formula	system	theory	remark	distance from Mn to Si (the 4th nearest Si among the neighbors of Mn and of its starting site) [Å]	stretching force constant between Mn and Si (the 4th nearest Si among the neighbors of Mn and of its starting site) [eV/Å²]
4H-SiC	manganese substitutional on carbon, polytype 4H, k site, charge state +1, 2 unpaired e⁻, off-site relaxation to Mn_i-V_C-like configuration	GGA-PBEsol	from a small supercell, whose images affect the defect strongly	2.78	-1.1